Simulation summary

Calculations on MgLiCuGeSTe3 (P1) with DFT (PBEsol) yield a formation energy of -0.50 eV/atom.